r2SCAN+D4 gives PSF3 [Pmn21] an average electron effective mass of 0.62 m_0.
PBEsol gives LaNiGa [P-6m2] a bulk elastic modulus of 81 GPa.
HSE06 predicts that K2SBr6 [Fm-3m] has a calculated Eg (direct) of 2.526 eV.
PET-OMat-S (machine-learned potential) predicts that RbVI6 [C2/m] has a formation enthalpy of -0.69 eV/atom.
r²SCAN predicts that Li3CoO4 [Cmmm] (on the lattice of Li3IrO4) (remark: without LO-TO splitting) has a top zone-centre optical mode of 684 cm⁻¹.
PBEsol gives Mg3ZnS2Se2 [R3m] a low-frequency dielectric constant of 7.8.
TM predicts that AsP [P-3m1] (at 6 GPa) has a density of states within about 0.2 eV of the Fermi energy of 0.164 states/eV per atom and an average Fermi velocity of 8.687 10⁵ m/s.
HSE06 predicts that ScGaN2 [P1] (remark: doubtful: it includes the strain energy of another functional's geometry) has a ΔH_mix relative to GaN (F-43m) and ScN (F-43m) of 68.41 meV/atom.
PBEsol predicts that Mg3Zn2O5 [I4/mmm] (at 12 GPa) has a mean atomic volume of 8.9 Å^3/atom.
HSE06+BSE gives CuAlO2 [R-3m] a ground-state direct-exciton binding energy of 0.600 eV.
SevenNet-l3i5 (machine-learned potential) gives CuHg2BSe2S2 [Pmn21] a mean atomic volume of 21.8 Å^3/atom.
PET-OMAD-S (machine-learned potential) predicts that CsRb4I4Cl [Immm] has a Hill shear modulus of 4.80 GPa, a Young's modulus (Voigt–Reuss–Hill average) of 12.52 GPa, a maximum zone-centre phonon frequency ω_max of the modelled cell of 100.8 cm⁻¹, a ΔH_mix relative to CsRb4I5 (Immm) and CsRb4Cl5 (Immm) of 11.19 meV/atom, a Poisson's ratio (Voigt–Reuss–Hill average) of 0.304 and an isotropic aggregate VP of 2.172 km s⁻¹.